Simulation summary

* FeZrNbO6 in P42nm: r²SCAN+U shear modulus G 97 GPa, Young's modulus 251 GPa